| formula | case | theory | permanent dipole moment [D] |
|---|---|---|---|
| gaseous MoO(acac)2(OH)I | acac: acetylacetonate | ωB97X-D3(BJ) | 4.14 |
| gaseous WCp2(OH)2 | - | ωB97X-D3(BJ) | 3.64 |